rVV10 run on TaSnSSe3 (Pm), sheet, 2 layers finished: calculated energy gap = 0.00 eV
optB88-vdW run on Ga4Pd6Y (P-6m2, #187), neutral Y on the Pd site (Y_Pd) (4-fold site), periodic cell with 33 atoms finished: density of states within about 0.4 eV of the Fermi energy = 0.409 states/eV per atom
DFT (LDA) run on ordered Nb2Se1.5S1.5 (Pm, #6) finished: density of states within about 0.4 eV of the Fermi energy = 0.501 states/eV per atom
DFT-r2SCAN run on InAuPd3 (Cmcm, #63) finished: density of states within about 0.2 eV of the Fermi energy = 0.410 states/eV per atom
PET-OMAD-S (machine-learned potential) run on Ga7Cu2Sr3 (C2/m, #12) finished: VRH shear modulus G = 38.55 GPa, polycrystalline Young's modulus (Hill) = 94.11 GPa, Poisson's ratio from the Hill-averaged bulk and shear moduli = 0.221, longitudinal wave velocity of the polycrystalline aggregate = 4.168 km s⁻¹, shear sound speed (polycrystalline) = 2.496 km s⁻¹, θ_D from elastic constants = 304.8 K
DFT-HSE06 run on Hf2ScCaN4 (Imma, #74) finished: calculated energy gap = 0.00 eV
BLYP run on Heusler Ni2LiGe (Fm-3m, #225), Pt on the Ni site (Pt_Ni), substitution level 1/16 finished: density of states within about 0.4 eV of the Fermi energy = 0.569 states/eV per atom
DFT-r2SCAN run on Sn3Pd4Sr2As (P-4m2, #115), Ag on the Pd site (Ag_Pd) (site 3 of 3), substitution level 1/16 finished: substitution energy E_sub = 1.00 eV
DFT-r2SCAN run on BiPd6La (P4/mmm, #123), neutral interstitial Pd (Pd_i), periodic cell with 32 atoms finished: density of states within about 0.4 eV of the Fermi energy = 0.380 states/eV per atom
TASK run on Hg2Yb, slab cut parallel to the (11-20) plane, thickness t ≈ 10 Å (remark: doubtful) finished: density of states within about 0.2 eV of the Fermi energy = 0.676 states/eV per atom
r2SCAN+D3(BJ) run on Ga4Zn3AgY2 (P-4m2, #115), In on the Zn site (In_Zn) (4-fold site), substitution level 1/12 finished: substitution energy E_sub = -0.01 eV
DFT-PBEsol run on Zn4Cu4Ca, slab cut parallel to the (101) plane, thickness ≈ 11 Å, indices referred to the ordered cell, Mn substituted for the outermost Cu finished: density of states within about 0.2 eV of the Fermi energy = 0.521 states/eV per atom, spin polarization P close to the Fermi level = -16.07 %, maximum site-projected spin moment = 3.933 μB